Calculated properties

We ran binary-encounter-Bethe (BEB) theory on G0W0 levels//ωB97X-D3(BJ) on gaseous ZnPh (name: phenylzinc) (remark: not checked against measurements) and found that its electron-impact ionization rate constant (Maxwellian EEDF, Te = 2 eV) is 9.8e-16 m³/s, its electron-impact ionization rate constant (Maxwellian EEDF, Te = 3 eV) is 5.9e-15 m³/s, its electron-impact ionization rate constant (Maxwellian EEDF, Te = 5 eV) is 3.1e-14 m³/s and its electron-impact ionization rate constant (Maxwellian EEDF, Te = 10 eV) is 1.4e-13 m³/s.
We ran binary-encounter-Bethe (BEB) theory on G0W0 levels//ωB97X-D3(BJ) on gaseous PN (name: phosphorus mononitride) (remark: not checked against measurements) and found that its electron-impact ionization rate constant (Maxwellian EEDF, Te = 2 eV) is 8.3e-17 m³/s, its electron-impact ionization rate constant (Maxwellian EEDF, Te = 3 eV) is 8.6e-16 m³/s, its electron-impact ionization rate constant (Maxwellian EEDF, Te = 5 eV) is 6.3e-15 m³/s and its electron-impact ionization rate constant (Maxwellian EEDF, Te = 10 eV) is 3.5e-14 m³/s.
We ran binary-encounter-Bethe (BEB) theory on G0W0 levels//ωB97X-D3(BJ) on gaseous ZrOCl (name: chlorooxozirconium) (remark: not checked against measurements) and found that its electron-impact ionization rate constant (Maxwellian EEDF, Te = 2 eV) is 6.8e-16 m³/s, its electron-impact ionization rate constant (Maxwellian EEDF, Te = 3 eV) is 4e-15 m³/s, its electron-impact ionization rate constant (Maxwellian EEDF, Te = 5 eV) is 2e-14 m³/s and its electron-impact ionization rate constant (Maxwellian EEDF, Te = 10 eV) is 8.6e-14 m³/s.
When gaseous LaH(NEtMe)2 (name: bis(ethylmethylamido)hydridolanthanum) is calculated with binary-encounter-Bethe (BEB) theory on Hartree-Fock orbitals with an ωB97M-V threshold (remark: not checked against measurements), the electron-impact ionization rate constant (Maxwellian EEDF, Te = 2 eV) is 1.3e-15 m³/s, the electron-impact ionization rate constant (Maxwellian EEDF, Te = 3 eV) is 7.9e-15 m³/s, the electron-impact ionization rate constant (Maxwellian EEDF, Te = 5 eV) is 4.2e-14 m³/s and the electron-impact ionization rate constant (Maxwellian EEDF, Te = 10 eV) is 2e-13 m³/s.
When gaseous GaH2(NiPr2) (name: (diisopropylamido)dihydridogallium) is calculated with binary-encounter-Bethe (BEB) theory on G0W0 levels//ωB97X-D3(BJ) (remark: not checked against measurements), the electron-impact ionization rate constant (Maxwellian EEDF, Te = 2 eV) is 6.2e-16 m³/s, the electron-impact ionization rate constant (Maxwellian EEDF, Te = 3 eV) is 4.8e-15 m³/s, the electron-impact ionization rate constant (Maxwellian EEDF, Te = 5 eV) is 3.1e-14 m³/s and the electron-impact ionization rate constant (Maxwellian EEDF, Te = 10 eV) is 1.6e-13 m³/s.
We ran binary-encounter-Bethe (BEB) theory on Hartree-Fock orbitals with an ωB97M-V threshold on gaseous V(NtBu)F3 (name: (tert-butylimido)trifluorovanadium) (remark: not checked against measurements; its ionization threshold is unsure) and found that its electron-impact ionization rate constant (Maxwellian EEDF, Te = 2 eV) is 1.4e-16 m³/s, its electron-impact ionization rate constant (Maxwellian EEDF, Te = 3 eV) is 1.5e-15 m³/s, its electron-impact ionization rate constant (Maxwellian EEDF, Te = 5 eV) is 1.3e-14 m³/s and its electron-impact ionization rate constant (Maxwellian EEDF, Te = 10 eV) is 8.5e-14 m³/s.
When gaseous SiBr(NMe2) (name: bromo(dimethylamido)silicon) is calculated with binary-encounter-Bethe (BEB) theory on G0W0 levels//ωB97X-D3(BJ) (remark: not checked against measurements), the electron-impact ionization rate constant (Maxwellian EEDF, Te = 2 eV) is 6.5e-16 m³/s, the electron-impact ionization rate constant (Maxwellian EEDF, Te = 3 eV) is 4.7e-15 m³/s, the electron-impact ionization rate constant (Maxwellian EEDF, Te = 5 eV) is 2.7e-14 m³/s and the electron-impact ionization rate constant (Maxwellian EEDF, Te = 10 eV) is 1.3e-13 m³/s.
When gaseous SiF2I2 (name: difluorodiiodosilane) is calculated with binary-encounter-Bethe (BEB) theory on G0W0 levels//ωB97X-D3(BJ) (remark: not checked against measurements), the electron-impact ionization rate constant (Maxwellian EEDF, Te = 2 eV) is 4.6e-16 m³/s, the electron-impact ionization rate constant (Maxwellian EEDF, Te = 3 eV) is 3.7e-15 m³/s, the electron-impact ionization rate constant (Maxwellian EEDF, Te = 5 eV) is 2.3e-14 m³/s and the electron-impact ionization rate constant (Maxwellian EEDF, Te = 10 eV) is 1.1e-13 m³/s.
When gaseous Pt(CO)2(OH2) (name: aquadicarbonylplatinum) is calculated with binary-encounter-Bethe (BEB) theory on G0W0 levels//ωB97X-D3(BJ) (remark: not checked against measurements), the electron-impact ionization rate constant (Maxwellian EEDF, Te = 2 eV) is 7.5e-16 m³/s, the electron-impact ionization rate constant (Maxwellian EEDF, Te = 3 eV) is 4.8e-15 m³/s, the electron-impact ionization rate constant (Maxwellian EEDF, Te = 5 eV) is 2.6e-14 m³/s and the electron-impact ionization rate constant (Maxwellian EEDF, Te = 10 eV) is 1.2e-13 m³/s.
When gaseous GeMe3(NMe2) (name: (dimethylamino)trimethylgermane) is calculated with binary-encounter-Bethe (BEB) theory on G0W0 levels//ωB97X-D3(BJ) (remark: not checked against measurements), the electron-impact ionization rate constant (Maxwellian EEDF, Te = 2 eV) is 6.4e-16 m³/s, the electron-impact ionization rate constant (Maxwellian EEDF, Te = 3 eV) is 4.8e-15 m³/s, the electron-impact ionization rate constant (Maxwellian EEDF, Te = 5 eV) is 3e-14 m³/s and the electron-impact ionization rate constant (Maxwellian EEDF, Te = 10 eV) is 1.6e-13 m³/s.
We ran binary-encounter-Bethe (BEB) theory on G0W0 levels//ωB97X-D3(BJ) on gaseous RhCp(C2H4) (name: (cyclopentadienyl)(ethylene)rhodium) (remark: not checked against measurements) and found that its electron-impact ionization rate constant (Maxwellian EEDF, Te = 2 eV) is 1.8e-15 m³/s, its electron-impact ionization rate constant (Maxwellian EEDF, Te = 3 eV) is 1e-14 m³/s, its electron-impact ionization rate constant (Maxwellian EEDF, Te = 5 eV) is 4.9e-14 m³/s and its electron-impact ionization rate constant (Maxwellian EEDF, Te = 10 eV) is 2.1e-13 m³/s.
When gaseous Pb(OH)2 (name: dihydroxolead) is calculated with binary-encounter-Bethe (BEB) theory on G0W0 levels//ωB97X-D3(BJ) (remark: not checked against measurements; too low, as an outer core shell is left out), the electron-impact ionization rate constant (Maxwellian EEDF, Te = 2 eV) is 2.4e-16 m³/s, the electron-impact ionization rate constant (Maxwellian EEDF, Te = 3 eV) is 1.9e-15 m³/s, the electron-impact ionization rate constant (Maxwellian EEDF, Te = 5 eV) is 1.2e-14 m³/s and the electron-impact ionization rate constant (Maxwellian EEDF, Te = 10 eV) is 6e-14 m³/s.
We ran binary-encounter-Bethe (BEB) theory on G0W0 levels//ωB97X-D3(BJ) on gaseous AlMe2(NSi2H6) (name: (disilylamido)dimethylaluminium) (remark: not checked against measurements) and found that its electron-impact ionization rate constant (Maxwellian EEDF, Te = 2 eV) is 4.5e-16 m³/s, its electron-impact ionization rate constant (Maxwellian EEDF, Te = 3 eV) is 4.1e-15 m³/s, its electron-impact ionization rate constant (Maxwellian EEDF, Te = 5 eV) is 2.9e-14 m³/s and its electron-impact ionization rate constant (Maxwellian EEDF, Te = 10 eV) is 1.5e-13 m³/s.